Crystal, Symmetry, System, Functional, Remark, Surface energy [J/m^2]
trigonal RhIr₂, P3̄m1, "(0001)-oriented surface, 13.2 Å thin film", HSEsol, doubtful: it includes the strain energy of another functional's geometry, 2.92